Calculated properties

CsMnZrF7 [Cmcm]
functional: r2SCAN+U
volume per atom: 15.8 A^3/atom

Ag4Au3Zn4 [Imm2]
functional: r²SCAN
mean interband ε″ (800–2500 nm): 34

monoclinic Sr3CoRhO6 [C2/c, No. 15]
functional: r2SCAN+U
average Bader charge of Sr: 1.59 e
average Bader charge of Co: 1.32 e
average Bader charge of Rh: 1.49 e
average Bader charge of O: -1.26 e

cubic Ba2PaWO6 [Fm-3m, No. 225]
functional: r2SCAN+U
conduction-band density-of-states effective mass: 37 mₑ
effective conduction band density of states (300 K): 5.7e+21 per cm³
energy difference from the first conduction band to the next with the same spin: 0.01 eV
effective mass of holes: 1.0 mₑ
mdh*: 2.2 mₑ
valence band effective density of states Nv at room temperature: 8e+19 per cm³

monoclinic Cs4AgAuP2 [C2/m, No. 12]
functional: r2SCAN+rVV10 shifted to the HSE06 gap
RI at 589 nm (along b): 2.56
refractive index at 589 nm for light polarized at 16° to a: 3.24
refractive index at 589 nm at 17° to the c axis: 3.79

triclinic C7H4Ag2O6S [P-1, No. 2]
functional: r2SCAN+rVV10
electron effective mass along an axis tilted 23 degrees from [11−1]: 1.5 mₑ
electron effective mass along an axis tilted 20 degrees from [1−11]: 2.8 mₑ
electron effective mass along an axis tilted 5 degrees from [011]: 3.6 mₑ

rhombohedral PdTi3Se6 [R-3, No. 148]
functional: r²SCAN
4d-projected electron count per Pd site in the occupied bands: 9.1
occupied Pd 4d band centre relative to EF: -2.87 eV
3d-projected electron count per Ti site in the occupied bands: 2.7
occupied Ti 3d band centre relative to EF: -2.95 eV
4p-projected electron count per Se site in the occupied bands: 4.5
occupied Se 4p band centre relative to EF: -3.59 eV

monoclinic Fe5Rh [C2/m, No. 12]
functional: r²SCAN
plasma frequency ωp: 5.50 eV
RMS Fermi velocity: 5.71 ×10⁵ m/s
product of electrical resistivity ρ and carrier mean free path λ: 11.5 ×10⁻¹⁶ Ω m²
lowest plasma frequency ωp: 5.20 eV
maximum Drude plasma frequency: 5.64 eV
resistivity × MFP along the best axis: 9.63 ×10⁻¹⁶ Ω m²

orthorhombic VIrGa [Cmcm, No. 63]
functional: r²SCAN
3d-projected electron count per V site in the occupied bands: 3.9
occupied V 3d band centre relative to EF: -1.65 eV
5d-projected electron count per Ir site in the occupied bands: 8.0
occupied Ir 5d band centre relative to EF: -3.24 eV
4s-projected electron count per Ga site in the occupied bands: 1.1
occupied Ga 4s band centre relative to EF: -7.67 eV

CuC6N2H4SCl [Ima2]
functional: r2SCAN+rVV10
elastic stiffness constant C11: 109 GPa
elastic stiffness constant C12: 11.1 GPa
elastic stiffness constant C13: 10.8 GPa
elastic stiffness constant C22: 26.3 GPa
elastic stiffness constant C23: 12.3 GPa
elastic stiffness constant C33: 28.4 GPa

triclinic Ca4CrN4 [P-1, No. 2]
functional: r²SCAN
magnetic moment: 0.00 μB per atom

monoclinic Na2CdIrCl8 [P2/m, No. 10]
functional: r2SCAN+rVV10
max. atomic-sphere spin moment ms: 0.48 μB

monoclinic RbKVSe2S [C2/m, No. 12]
functional: r2SCAN+rVV10
volume per atom: 30.3 A^3/atom

trigonal InGaGeF6 [P3m1, No. 156]
functional: r2SCAN+rVV10 shifted to the HSE06 gap
long-wavelength refractive index: 1.70
ε_inf: 2.89
589 nm refractive index: 1.74
Δn (long-wavelength limit): 0.042
Δn at 589 nm: 0.051
reciprocal dispersive power: 21

Ti8Al4CN3 [P-3m1]
functional: r²SCAN
average Bader charge of Ti: 1.39 e
average Bader charge of Al: -0.85 e
average Bader charge of C: -2.03 e
average Bader charge of N: -1.89 e

tetragonal Sc4Rh3Al16 [P4/mmm, No. 123]
functional: r²SCAN
formation energy: -0.65 eV atom⁻¹

tetragonal Y3HfIr4 [P4/mmm, No. 123]
functional: r²SCAN
density of states at the Fermi level: 0.39 per eV per atom

orthorhombic Ca3RhAu2 [Pnma, No. 62]
functional: r²SCAN
volume per atom: 24.7 A^3/atom

monoclinic PdAsO4 [C2/c, No. 15]
functional: r²SCAN
mean atoms-in-molecules (AIM) basin volume for Pd: 17.3 Å^3
mean atoms-in-molecules (AIM) basin volume for As: 7.7 Å^3
mean atoms-in-molecules (AIM) basin volume for O: 15.8 Å^3

tetragonal Hf2TaSi2 [P4/mbm, No. 127]
functional: r²SCAN
rigidity modulus: 122 GPa
elastic modulus: 298 GPa
Poisson's ratio ν: 0.22
density: 11.5 g/cm³
bulk modulus under hydrostatic loading: 174 GPa
universal elastic anisotropy index: 0.22

Y2ScAl2 [Immm]
functional: r²SCAN
hyperbolic bandwidth: 0.00 eV
mean interband ε″ (800–2500 nm): 34

tetragonal Nb2Ir9Cu [P4/mmm, No. 123]
functional: r²SCAN
N(EF) including spin-orbit coupling: 0.72 per eV per atom
E_coh (SOC): 6.57 eV atom⁻¹

monoclinic Pa2OF8 [C2/m, No. 12]
functional: r²SCAN
formation energy: -4.00 eV atom⁻¹

tetragonal K4Ni3F10 [I4/mmm, No. 139]
functional: r2SCAN+U
volume per atom: 13.8 A^3/atom